r²SCAN shifted to the HSE06 gap predicts that CaGeSeO6 (P312) has an index of refraction at 589 nm for light polarized perpendicular to the c-axis of 1.87 and a refractive index for 589 nm light polarised parallel to the c-axis of 1.81.

r2SCAN meta-GGA predicts that Ca$_2$Cu$_3$AgAl$_4$ (#115) has a ρ × λ (worst axis) of 19.0 ×10⁻¹⁶ Ω m².

r2SCAN meta-GGA predicts that SrLaMg$_2$ (#225) has a number of 5d electrons per lanthanum atom in filled states of 3.0, a mean energy of the filled lanthanum 5d states measured from the Fermi level of -1.06 eV, a number of 4f electrons per lanthanum atom in filled states of 0.1 and a mean energy of the filled lanthanum 4f states measured from the Fermi level of -0.48 eV.

r2SCAN meta-GGA gives NiPt (#187) a DOS at E$_F$ with SOC of 1.15 per eV per atom and a spin-orbit-corrected cohesive energy E$_{coh}$ of 4.88 eV/atom.